First-principles data

CrS₃Si in R3̄, temperature: 300, mass of: Cr, mass: 27.0
functional: Boltzmann equation in r²SCAN+rVV10, with Cr's mass set to 27
remark: without scattering by spins
b-axis lattice thermal conductivity at 300 K (BTE, r2SCAN) with the atomic mass of one element changed: 47.80 W/mK
r²SCAN Boltzmann transport lattice thermal conductivity κ_lat along c at 300 K with an artificial mass for one element: 3.06 W/mK

ZrTiRu2Rh2Al2 in P-4m2, temperature: 300, mass of: Zr, mass: 47.9
functional: Boltzmann equation in r²SCAN, with Zr's mass set to 47.9
remark: without scattering by electrons
b-axis lattice thermal conductivity at 300 K (BTE, r2SCAN) with the atomic mass of one element changed: 22.67 W/mK
r²SCAN Boltzmann transport lattice thermal conductivity κ_lat along c at 300 K with an artificial mass for one element: 21.91 W/mK

MgS₂V in R3̄m, temperature: 300, mass of: Mg, mass: 50.9
functional: Boltzmann equation in r²SCAN+rVV10, with Mg's mass set to 50.9
remark: without scattering by spins
b-axis lattice thermal conductivity at 300 K (BTE, r2SCAN) with the atomic mass of one element changed: 9.27 W/mK
r²SCAN Boltzmann transport lattice thermal conductivity κ_lat along c at 300 K with an artificial mass for one element: 10.16 W/mK

BeAlB in F-43m, temperature: 300, grain: 20, mass of: Al, mass: 120.0
functional: Boltzmann equation in r²SCAN+rVV10, with Al's mass set to 120
remark: without scattering by electrons
b-axis lattice thermal conductivity at 300 K (BTE, r2SCAN) with the atomic mass of one element changed: 27.57 W/mK
r²SCAN Boltzmann transport lattice thermal conductivity κ_lat along c at 300 K with an artificial mass for one element: 27.57 W/mK
average lattice thermal conductivity at 300 K for a grain size of 20 nm (BTE, r2SCAN, atomic mass of one element modified): 7.16 W/mK

LaMnOSb in P4/nmm, temperature: 300, mass of: Sb, mass: 74.9
functional: Boltzmann equation in r²SCAN, with Sb's mass set to 74.9
remark: without scattering by spins
b-axis lattice thermal conductivity at 300 K (BTE, r2SCAN) with the atomic mass of one element changed: 8.50 W/mK
r²SCAN Boltzmann transport lattice thermal conductivity κ_lat along c at 300 K with an artificial mass for one element: 4.04 W/mK

breathing pyrochlore Cr₄CuInS₈, temperature: 300, mass of: In, mass: 63.5
functional: Boltzmann equation in r²SCAN, with In's mass set to 63.5
remark: without scattering by spins
b-axis lattice thermal conductivity at 300 K (BTE, r2SCAN) with the atomic mass of one element changed: 12.57 W/mK
r²SCAN Boltzmann transport lattice thermal conductivity κ_lat along c at 300 K with an artificial mass for one element: 12.57 W/mK